Calculations on Hf0.5Zr0.5O2 in the polar orthorhombic (Pca2₁) phase with anion-site C (3.12%) and compensating vacancies on 3.12% of the O sites (fully relaxed (zero stress), one Hf16Zr16C2O60 SQS realization, single ferroelectric domain, Voigt axes 1 ∥ long lattice vector and 3 ∥ P counted from fluorite) with DFT-PBEsol (remark: not checked against measurements) yield an elastic stiffness coefficient c44 (Voigt notation) of 72 GPa, an elastic stiffness coefficient c55 (Voigt notation) of 74 GPa and an elastic stiffness coefficient c66 (Voigt notation) of 104 GPa.

Calculations on Hf0.5Zr0.5O2:(Sr,W) in the polar Pca2₁ phase, on 6.25% and 6.25% of cation sites respectively (fully relaxed (zero stress), one Hf14Zr14Sr2W2O64 SQS realization, single ferroelectric domain, Voigt axes 1 ∥ long lattice vector and 3 ∥ P counted from fluorite) with DFT-HSE06 (remark: not checked against measurements) yield an elastic stiffness coefficient c44 (Voigt notation) of 82 GPa, an elastic stiffness coefficient c55 (Voigt notation) of 64 GPa and an elastic stiffness coefficient c66 (Voigt notation) of 105 GPa.

Calculations on holmium-doped Hf0.5Zr0.5O2 in the polar Pca2_1 phase, Ho on 18.8% of cation sites with compensating V_O on 4.69% of O sites (fully relaxed (zero stress), one Hf13Zr13Ho6O61 SQS realization, single ferroelectric domain, Voigt axes 1 ∥ long lattice vector and 3 ∥ P counted from fluorite) with DFT-HSE06 (remark: not checked against measurements; the polar phase is strongly distorted; a more distorted form of the stress-free polar phase is lower) yield an elastic stiffness coefficient c44 (Voigt notation) of 56 GPa, an elastic stiffness coefficient c55 (Voigt notation) of 65 GPa and an elastic stiffness coefficient c66 (Voigt notation) of 77 GPa.

With DFT-PBEsol, we obtain for polar orthorhombic (Pca21) ZrO2 with Ba on 6.25% of the cation sites and Ta on 12.5% of the cation sites (stress-free, one quasi-random Zr26Ta4Ba2O64 cell, single domain, axis 1 the long one and 3 along the polarization as counted from fluorite) (remark: not checked against measurements) an elastic stiffness coefficient c44 (Voigt notation) of 77 GPa, an elastic stiffness coefficient c55 (Voigt notation) of 73 GPa and an elastic stiffness coefficient c66 (Voigt notation) of 99 GPa.

Calculations on polar orthorhombic (Pca21) HfO2 with Mg on 6.25% of the cation sites and W on 6.25% of the cation sites (stress-free, one quasi-random Hf28Mg2W2O64 cell, single domain, axis 1 the long one and 3 along the polarization as counted from fluorite) with DFT (LDA) (remark: not checked against measurements) yield an elastic stiffness coefficient c44 (Voigt notation) of 90 GPa, an elastic stiffness coefficient c55 (Voigt notation) of 92 GPa and an elastic stiffness coefficient c66 (Voigt notation) of 129 GPa.

Calculations on HfO2:(Al,P) in the polar Pca2₁ phase, on 3.12% and 3.12% of cation sites respectively (fully relaxed (zero stress), one Hf30AlPO64 SQS realization, single ferroelectric domain, Voigt axes 1 ∥ long lattice vector and 3 ∥ P counted from fluorite) with DFT-r2SCAN (remark: not checked against measurements; a more distorted form of the stress-free polar phase is lower) yield an elastic stiffness coefficient c44 (Voigt notation) of 83 GPa, an elastic stiffness coefficient c55 (Voigt notation) of 67 GPa and an elastic stiffness coefficient c66 (Voigt notation) of 109 GPa.

With DFT (LDA), we obtain for polar orthorhombic (Pca21) HfO2 with Al on 3.12% of the cation sites and H on 1.56% of the anion sites (fully relaxed (zero stress), one Hf31AlO63H SQS realization, single ferroelectric domain, Voigt axes 1 ∥ long lattice vector and 3 ∥ P counted from fluorite) (remark: not checked against measurements) an elastic stiffness coefficient c44 (Voigt notation) of 95 GPa, an elastic stiffness coefficient c55 (Voigt notation) of 98 GPa and an elastic stiffness coefficient c66 (Voigt notation) of 140 GPa.

Calculations on polar orthorhombic (Pca21) Hf0.5Zr0.5O2 with Sc on 6.25% of the cation sites and P on 6.25% of the cation sites (stress-free, one quasi-random Hf14Zr14Sc2P2O64 cell, single domain, axis 1 the long one and 3 along the polarization as counted from fluorite) with DFT (LDA) (remark: not checked against measurements; linear only in small strains) yield an elastic stiffness coefficient c44 (Voigt notation) of 82 GPa, an elastic stiffness coefficient c55 (Voigt notation) of 74 GPa and an elastic stiffness coefficient c66 (Voigt notation) of 112 GPa.

Calculations on HfO2:(Al,W) in the polar Pca2₁ phase, on 6.25% and 3.12% of cation sites respectively (fully relaxed (zero stress), one Hf29Al2WO64 SQS realization, single ferroelectric domain, Voigt axes 1 ∥ long lattice vector and 3 ∥ P counted from fluorite) with DFT-r2SCAN (remark: not checked against measurements) yield an elastic stiffness coefficient c44 (Voigt notation) of 89 GPa, an elastic stiffness coefficient c55 (Voigt notation) of 64 GPa and an elastic stiffness coefficient c66 (Voigt notation) of 115 GPa.

Calculations on Hf0.5Zr0.5O2:(Y,Mo) in the polar Pca2₁ phase, on 12.5% and 6.25% of cation sites respectively (fully relaxed (zero stress), one Hf13Zr13Y4Mo2O64 SQS realization, single ferroelectric domain, Voigt axes 1 ∥ long lattice vector and 3 ∥ P counted from fluorite) with DFT-r2SCAN (remark: not checked against measurements) yield an elastic stiffness coefficient c44 (Voigt notation) of 79 GPa, an elastic stiffness coefficient c55 (Voigt notation) of 63 GPa and an elastic stiffness coefficient c66 (Voigt notation) of 103 GPa.

With DFT-HSE06, we obtain for polar orthorhombic (Pca21) Hf0.5Zr0.5O2 with Ta on 12.5% of the cation sites and N on 6.25% of the anion sites (stress-free, one quasi-random Hf14Zr14Ta4O60N4 cell, single domain, axis 1 the long one and 3 along the polarization as counted from fluorite) (remark: not checked against measurements) an elastic stiffness coefficient c44 (Voigt notation) of 94 GPa, an elastic stiffness coefficient c55 (Voigt notation) of 88 GPa and an elastic stiffness coefficient c66 (Voigt notation) of 129 GPa.